Simulation summary

At the HSE06 ΔSCF on r²SCAN geometries level, a Ga atom (with a share of the trapped electrons; neighbours O at 1.86, 1.88 and 1.90 Å; nearest metal Ga at 2.52 Å; 1.61 Å from the defect) at an O vacancy (charge 0; the missing O was bonded to 3 Ga; nearest metals Ga at 1.6 Å, Ga at 1.7 Å, Ga at 2.4 Å, Ga at 2.8 Å and Ga at 3.2 Å) in amorphous indium gallium zinc oxide with an atomic ratio of In:Ga:Zn = 1:4:1 (remark: not checked against measurements; a learned potential made the glass) shows a core-level Ga 2p binding-energy shift (relative to its element's mean in the defect-free film) of -0.15 eV. According to HSE06 ΔSCF on r²SCAN geometries, a Ga atom (neighbours O at 1.89, 1.89 and 1.90 Å; H at 1.57 Å; nearest metal Zn at 2.97 Å; 1.57 Å from the defect) at an O vacancy holding two H (charge +2; as one H on metal and a hydroxyl; the missing O was bonded to 3 In and 1 Ga; nearest metals Ga at 1.8 Å, In at 2.3 Å, In at 2.5 Å, In at 2.5 Å and Ga at 3.6 Å) in amorphous indium gallium zinc oxide with an atomic ratio of In:Ga:Zn = 2:1:2 (remark: not checked against measurements; a learned potential made the glass; without the cell's charged background, about 0.2 eV higher per unit of positive charge) has a core-level Ga 2p binding-energy shift (relative to its element's mean in the defect-free film) of 0.33 eV. According to HSE06 ΔSCF on r²SCAN geometries, a Ga atom (with a share of the trapped electrons; neighbours O at 1.90, 1.92 and 1.93 Å; nearest metal Ga at 2.45 Å; 1.87 Å from the defect) at an O vacancy (charge 0; the missing O was bonded to 3 Ga; nearest metals Ga at 1.5 Å, Ga at 1.9 Å, Ga at 2.5 Å, Ga at 3.1 Å and Ga at 3.5 Å) in amorphous Ga-Zn mixed oxide with a molar Ga-to-Zn ratio of 5:1 (remark: not checked against measurements; a learned potential made the glass) has a core-level Ga 2p binding-energy shift (relative to its element's mean in the defect-free film) of -0.59 eV. According to r²SCAN ΔSCF, a Ga atom (with a share of the trapped electrons; neighbours O at 1.95, 1.97, 1.98 and 2.21 Å; nearest metal Ga at 2.51 Å; 3.36 Å from the defect) at interstitial H (charge -1; as a hydroxyl; nearest metals Ga at 2.4 Å, Ga at 2.6 Å, Ga at 2.7 Å, Ga at 2.8 Å and Ga at 2.9 Å) in amorphous Ga2O3 (remark: not checked against measurements; a learned potential made the glass; metals trap two of the electrons, and in HSE06 such forms are almost never as stable as charge +1; includes a lasting rearrangement of the glass; without the cell's charged background, about 0.2 eV higher per unit of positive charge) has a core-level Ga 2p binding-energy shift (relative to its element's mean in the defect-free film) of -0.36 eV. According to HSE06 ΔSCF on r²SCAN geometries, the metal atom (of those within 4 Å) whose 1s level changes most at an O vacancy (charge +2) in amorphous In-Ga mixed oxide with a molar In-to-Ga ratio of 1:1 (remark: not checked against measurements; a learned potential made the glass; without the cell's charged background, about 0.2 eV higher per unit of positive charge; some sites include a lasting rearrangement of the glass) has a core-level Ga 2p binding-energy shift (relative to its element's mean in the defect-free film, mean over 6 sites where that is Ga) of -0.02 eV, a core-level Ga 2p binding-energy shift (relative to its element's mean in the defect-free film, lowest of 6 sites where that is Ga) of -0.71 eV, a core-level Ga 2p binding-energy shift (relative to its element's mean in the defect-free film, highest of 6 sites where that is Ga) of 0.61 eV, a core-level In 3d binding-energy shift (relative to its element's mean in the defect-free film, mean over 10 sites where that is In) of 0.23 eV, a core-level In 3d binding-energy shift (relative to its element's mean in the defect-free film, lowest of 10 sites where that is In) of -0.68 eV and a core-level In 3d binding-energy shift (relative to its element's mean in the defect-free film, highest of 10 sites where that is In) of 0.96 eV. According to r²SCAN ΔSCF, a Ga atom (neighbours O at 1.78, 1.82, 1.86 and 1.88 Å; nearest metal Ga at 3.07 Å; 2.3 Å from the defect) at interstitial H (charge +1; as a hydroxyl; nearest metals Ga at 2.3 Å, Zn at 2.4 Å, Zn at 2.7 Å, Zn at 2.7 Å and Ga at 3.2 Å) in amorphous indium gallium zinc oxide with an atomic ratio of In:Ga:Zn = 1:3:2 (remark: not checked against measurements; a learned potential made the glass; without the cell's charged background, about 0.2 eV higher per unit of positive charge) has a core-level Ga 2p binding-energy shift (relative to its element's mean in the defect-free film) of 0.38 eV. According to LAK ΔSCF on r²SCAN geometries, a Ga atom (neighbours O at 1.82, 1.83, 1.89 and 1.90 Å; nearest metal Ga at 2.81 Å) in amorphous InGaZnO4 quenched at 270 K/ps (defect-free, melt-quenched sample 6) (remark: not checked against measurements; a learned potential made the glass) has a core-level Ga 2p binding-energy shift (relative to its element's mean in the defect-free film) of -0.03 eV. According to r²SCAN ΔSCF, a metal with a share of the trapped electrons at an O vacancy (charge 0) in amorphous Ga-Zn oxide (Ga:Zn = 1:5) (remark: not checked against measurements; a learned potential made the glass) has a core-level Ga 2p binding-energy shift (relative to its element's mean in the defect-free film, mean over 4 sites where that is Ga) of -0.22 eV, a core-level Ga 2p binding-energy shift (relative to its element's mean in the defect-free film, lowest of 4 sites where that is Ga) of -0.80 eV, a core-level Ga 2p binding-energy shift (relative to its element's mean in the defect-free film, highest of 4 sites where that is Ga) of 0.06 eV, a scatter (1σ) of the core-level Ga 2p binding-energy shift (over 4 sites where that is Ga) of 0.40 eV, a core-level Zn 2p binding-energy shift (relative to its element's mean in the defect-free film, mean over 10 sites where that is Zn) of 0.30 eV and a core-level Zn 2p binding-energy shift (relative to its element's mean in the defect-free film, lowest of 10 sites where that is Zn) of -0.43 eV.